Computed values

r2SCAN predicts that CoPd2Ni3 (Amm2) has a magnetization M of 0.83 μB per atom.
PBEsol gives magnesium incorporated on the lead sublattice (Mg$_\text{Pb}$) in Ga$_{4}$PbSi (No. 160) (1 in 4) an a of 3.855 Å, a c lattice constant of 28.64 Å, an average distance from the dopant site to its 7 nearest neighbors of 2.892 Å and a ΔV$_{atom}$/V$_{atom}$ of -1.367 %.
PBEsol gives a neutral missing cadmium atom (v$_\text{Cd}$) in CdPtF$_{6}$ (No. 148) (32-atom cell) a mean outward NN displacement Δr around the defect of 0.074 Å and a max. displacement of host atoms of 0.084 Å.
WC gives a NbW(100) slab (No. 65) (11.2 Å film) an electronic DOS in a window of about ±0.2 eV centered on the Fermi energy of 1.183 states/eV per atom.
PBEsol predicts that anti-Ruddlesden-Popper Sr$_{4}$Sb$_{2}$O (No. 139) has a θ$_{D}$ from elastic constants of 264.7 K.
LDA predicts that a neutral missing manganese atom (v$_\text{Mn}$) in MnHfO$_{3}$ (No. 161) (40-atom cell) has a mean outward NN displacement Δr around the defect of 0.171 Å and a max. displacement of host atoms of 0.247 Å.
RPBE+D3 gives arsenic incorporated on the tellurium sublattice (As$_\text{Te}$) (3-fold site) in Sb$_{2}$STe$_{2}$ (No. 160) (25% As) a calculated energy gap between occupied and unoccupied states of 0.000 eV.
r2SCAN predicts that Ta$_{3}$Hf$_{2}$MnSb$_{2}$ (No. 6) has a magnetization M of 0.19 μB per atom.